First-principles data

We ran RPBE on P at the grain boundary of a Σ13 (510)[001] symmetric tilt bicrystal of bcc Mo (areal solute density 1.32 atoms/nm²) (remark: the same calculation in r2SCAN missed its lab check) and found that its segregation energy from its most stable site in bulk Mo (negative if bound) (most stable site) is -2.30 eV.